DFT results

Al0.6875Ga0.3125P0.875Sb0.125/aluminum phosphide heterostructure, (001) orientation, at the in-plane lattice constant of AlP | HSE06 with spin–orbit coupling | barrier height for electrons going from Al0.6875Ga0.3125P0.875Sb0.125 to AlP -0.128 eV | barrier height for holes going from Al0.6875Ga0.3125P0.875Sb0.125 to AlP 0.751 eV | calculated bandgap of Al0.6875Ga0.3125P0.875Sb0.125 1.627 eV | calculated bandgap of AlP 2.250 eV
PtSn2 on 6H-SiC(0001) | r2SCAN | energy per unit interface area 1.52 J m⁻²
strontium titanate/K0.5Na0.5NbO3 heterostructure, (001) orientation, at the in-plane lattice constant of LSAT | a dielectric-dependent hybrid with spin–orbit coupling | barrier height for holes going from SrTiO3 to K0.5Na0.5NbO3 0.229 eV | calculated bandgap of SrTiO3 3.533 eV | calculated bandgap of K0.5Na0.5NbO3 3.191 eV
Ni3Ge/silicon (100) interface | r2SCAN | energy per unit interface area 0.15 J m⁻²
In0.4375Ga0.5625As0.3125P0.6875/InGaP (In content 37.5%) heterostructure, (001) orientation, at the in-plane lattice constant of GaAs | HSE06 with spin–orbit coupling | barrier height for electrons going from In0.4375Ga0.5625As0.3125P0.6875 to In0.375Ga0.625P 0.184 eV | barrier height for holes going from In0.4375Ga0.5625As0.3125P0.6875 to In0.375Ga0.625P 0.202 eV | calculated bandgap of In0.4375Ga0.5625As0.3125P0.6875 1.565 eV | calculated bandgap of In0.375Ga0.625P 1.951 eV
monolayer WSSe (S side down) on TaC(100) | r2SCAN+rVV10 | work of separation without relaxation 0.610 J m⁻² | out-of-plane spacing between the 2D layer and the electrode 3.048 Å | WF of the contact 3.619 eV | sheet-induced vacuum level shift -0.068 eV
P in place of Si at the interface of TiN(001) on Si(001), 1.35×10¹⁴ per cm² | r2SCAN (remark: an idealized interface; this method failed its lab check) | electron Schottky barrier height 0.27 eV | p-type Schottky barrier height 0.51 eV
GaAsSb (Sb content 87.5%)/gallium antimonide heterostructure, (001) orientation, at the in-plane lattice constant of AlP0.1875Sb0.8125 | HSE06 with spin–orbit coupling | barrier height for electrons going from GaAs0.125Sb0.875 to GaSb 0.167 eV | barrier height for holes going from GaAs0.125Sb0.875 to GaSb -0.099 eV | calculated bandgap of GaAs0.125Sb0.875 0.586 eV | calculated bandgap of GaSb 0.654 eV
tetragonal AlInAs2 (001) [zincblende (100)] on tetragonal cadmium tin arsenide (100), fit 4 | HSE06 (remark: not checked against measurements) | barrier height for holes going from AlInAs2 to CdSnAs2 -0.29 eV | barrier height for electrons going from CdSnAs2 to AlInAs2 0.94 eV
MoSi2 on AlGaAs2(110) | r2SCAN | energy per unit interface area 1.82 J m⁻²
triclinic In4Sn3O12 (001) deposited on tetragonal NaMgAs (001) | r2SCAN+rVV10 | work of separation 1.15 J m⁻² | shortest film–substrate distance 2.13 Å | dipole potential step across the interface 1.99 eV
β-Al0.25In0.25Ga1.5O3/β-(Al0.125Ga0.875)2O3 heterostructure, (−201) orientation, at the in-plane lattice constant of β-Ga2O3 | a dielectric-dependent hybrid with spin–orbit coupling | barrier height for electrons going from β-Al0.25In0.25Ga1.5O3 to β-(Al0.125Ga0.875)2O3 0.091 eV | calculated bandgap of β-Al0.25In0.25Ga1.5O3 5.051 eV | calculated bandgap of β-(Al0.125Ga0.875)2O3 5.247 eV
Ta3Sn on amorphous Al2O3 | r2SCAN (remark: a learned potential made the glass; this method failed a lab check: effective work function on HfO₂) | Φm,eff 4.324 eV
Ta3Au/aluminum nitride (10-10) interface | r2SCAN with HSE06 band edges (remark: this method failed its lab check) | Schottky barrier to the conduction band 2.75 eV | Schottky barrier to the valence band 2.85 eV
Be3Ir/a-HfO2 gate stack | r2SCAN (remark: a learned potential made the glass) | vacuum WF of the gate electrode with the dielectric removed 3.943 eV | ideal work of separation with unrelaxed surfaces 3.764 J m⁻²
a-Ca0.8Sc0.2O1.1/gallium nitride heterojunction | r2SCAN with hybrid band edges (remark: a learned potential made the glass; this method failed a lab check: barrier for electrons) | conduction-edge offset (Ca0.8Sc0.2O1.1 relative to GaN) 1.083 eV